Simulation summary

PET-OMat-S (machine-learned potential) run on NaCrO2 (C2/m), +3% biaxial strain in the (001) plane finished: strain energy = 19.10 meV/atom, half-trace of the in-plane stress tensor (compression negative) = 9.035 GPa
DFT (r2SCAN) run on TaNbW5Mo (R3m, #160), under biaxial strain of -0.8% in the (0001) plane finished: strain energy = 3.015 meV/atom, half-trace of the in-plane stress tensor (compression negative) = -3.534 GPa
PET-OMat-S (machine-learned potential) run on Lu2SiO5 (P21/c), -2.25% biaxial strain in the (001) plane finished: strain energy = 12.71 meV/atom, half-trace of the in-plane stress tensor (compression negative) = -6.356 GPa
rigid-ion Morse (force field) run on ZrTi3O8 (Pm, #6), [100] axis strained by +2%, remaining dimensions unchanged finished: strain energy = 3.543 meV/atom, axial stress under uniaxial loading (tensile positive) = 3.329 GPa
PET-OMat-S (machine-learned potential) run on TiTa3NbC5 (R3m, #160), uniaxially strained by -1% along [0001] finished: strain energy = 1.311 meV/atom, axial stress under uniaxial loading (tensile positive) = -3.777 GPa
DFT (PBE) run on wurtzite SiC, +2% biaxial strain in (0001), no Poisson relaxation finished: strain energy = 14.50 meV/atom, half-trace of the in-plane stress tensor (compression negative) = 10.86 GPa
MACE-MPA-0 (machine-learned potential) run on NiCu2Al (R-3m, #166), uniaxially strained by +1.5% along [0001] finished: strain energy = 1.673 meV/atom, axial stress under uniaxial loading (tensile positive) = 2.844 GPa
PET-MAD-S 1.6 (machine-learned potential) run on Ba2TiSnO6 (P4/mmm, #123), under biaxial strain of +1.2% in the (001) plane finished: strain energy = 3.865 meV/atom, half-trace of the in-plane stress tensor (compression negative) = 3.751 GPa
DFT (PBEsol) run on Mg2SnSiN4 (I-4, #82), under biaxial strain of +3% in the (100) plane finished: strain energy = 13.40 meV/atom, half-trace of the in-plane stress tensor (compression negative) = 5.709 GPa
rev-vdW-DF2 run on CdCl2 (R-3m), +4.5% shear strain between [1-100] and [0001] finished: strain energy = 0.965 meV/atom, τ = 0.251 GPa
RPBE run on HfSeTe, sheet, +2.4% biaxial strain in its plane finished: strain energy = 10.99 meV/atom, mean normal membrane stress (tension positive) = 1.622 N/m
PBE+D3(BJ) run on HgZnSeTe (R3m, #160), uniaxially strained by -3% along [0001] finished: strain energy = 5.506 meV/atom, axial stress under uniaxial loading (tensile positive) = -1.919 GPa
SevenNet-l3i5 (machine-learned potential) run on CoWP (Pnma, #62), +3% shear deformation between [100] and [010] finished: strain energy = 1.301 meV/atom, τ = 1.148 GPa
DFT (PBE) run on InAlP2 (P-4m2), +2% uniaxial strain along [001], other dimensions held finished: strain energy = 3.035 meV/atom, axial stress under uniaxial loading (tensile positive) = 2.014 GPa
MACE-MPA-0+D3(BJ) (machine-learned potential) run on Cu2InAlO4 (P-3m1, #164), [1-100] axis strained by +3.6%, remaining dimensions unchanged finished: strain energy = 8.187 meV/atom, axial stress under uniaxial loading (tensile positive) = 5.975 GPa
PET-MAD-S 1.6 (machine-learned potential) run on AlNi (R-3m, #166), under biaxial strain of +1.5% in the (0001) plane finished: strain energy = 3.962 meV/atom, half-trace of the in-plane stress tensor (compression negative) = 3.330 GPa
DFT (PBE) run on Al2PAs (P3m1, #156), under biaxial strain of +2.4% in the (0001) plane finished: strain energy = 12.81 meV/atom, half-trace of the in-plane stress tensor (compression negative) = 3.761 GPa
DFT (r2SCAN) run on Ge3Sb2S3Te3 (Cm, #8), +1.5% biaxial strain in (100), no Poisson relaxation finished: strain energy = 2.427 meV/atom, half-trace of the in-plane stress tensor (compression negative) = 0.971 GPa
GFN1-xTB (tight binding) run on In4AlN5 (C2/m, #12), under biaxial strain of +1% in the (001) plane finished: strain energy = 2.057 meV/atom, half-trace of the in-plane stress tensor (compression negative) = 2.325 GPa
PBE+D3(BJ) run on Zr2Br3Cl5 (P1, #1), under biaxial strain of +2% in the (001) plane finished: strain energy = 1.414 meV/atom, half-trace of the in-plane stress tensor (compression negative) = 0.444 GPa
DFT (PBE) run on Ge5Sn3 (P3m1, #156), uniaxially strained by -1.2% along [0001] (remark: doubtful) finished: strain energy = 1.305 meV/atom
EAM (force field) run on Fe3Pt2Ni3 (Pmmm, #47), under biaxial strain of +0.5% in the (010) plane finished: strain energy = 0.216 meV/atom, half-trace of the in-plane stress tensor (compression negative) = 0.579 GPa
rigid-ion Morse (force field) run on GeSiO4 (P2_1/c, #14), uniaxially strained by -1% along [001] finished: strain energy = 1.109 meV/atom, axial stress under uniaxial loading (tensile positive) = -3.888 GPa
DFT (r2SCAN) run on anatase TiO2, uniaxially strained by -2.25% along [001] finished: strain energy = 2.632 meV/atom, axial stress under uniaxial loading (tensile positive) = -2.779 GPa